Within DD-PBE0 on HSE06 geometries, the Ca_Ga–Ge_Ga complex in beta-gallium oxide [C2/m] (charge +1, spin 1/2, on the Ga site with 4 O at a mean 1.84 Å and the Ga site with 6 O at a mean 2.00 Å, about C1 symmetry, nucleus: Ga with 6 O at 1.94 to 2.09 Å, 4.4 Å from the atom with the most spin) is found to have a quadrupole coupling eQVzz/h of ⁶⁹Ga of 12.3 MHz and a net spin on the atom (in its Voronoi cell) of 0.000 electrons.
Within r²SCAN on HSE06 geometries, Mn on Ga's site next to Sc on Ga's site in wurtzite GaN [P63mc] (charge +2, spin 1, about Cs symmetry, nucleus: Ga with 4 N at 1.92 to 2.04 Å, 3.21 Å from the atom with the most spin, mean of 2 alike) is found to have a quadrupole coupling eQVzz/h of ⁶⁹Ga of 27.9 MHz and a net spin on the atom (in its Voronoi cell) of 0.009 electrons.